* monoclinic La5SSe3Tl (Cm, No. 8): BLYP (remark: doubtful: it includes the strain energy of another functional's geometry) ΔE_mix vs. I4/m La5TlSe4 and I4/m La5TlS4 3.168 meV atom⁻¹